- m-hafnium dioxide, N–Ta complex (N_O–Ta_Hf), on the O site with 3 Hf neighbours at a mean 2.08 Å, net spin 1 μB at charge +3 and 0 μB at charge +2, in a metastable form at charge +3: r2SCAN (remark: one charge is never the lowest (negative U); the pair isn't bound at some charges) ΔQ (+3/+2) 2.61 amu^½ Å, largest atomic displacement between the +3 and +2 charge states 0.16 Å